First-principles data

When the P-Fe pair (P_N–Fe_Ga) in wurtzite GaN (charge -1, spin 2, about Cs symmetry, nucleus: Ga with 4 N at 1.90 to 1.96 Å, 3.27 Å from the atom with the most spin, mean of 2 alike) is calculated with PBEsol on HSE06 geometries (remark: the isotropic part lacks core polarization), the Fermi contact term for ⁶⁹Ga is 11.3 MHz and the axial hyperfine coupling constant b of ⁶⁹Ga (with A∥ = a + 2b) is 0.76 MHz.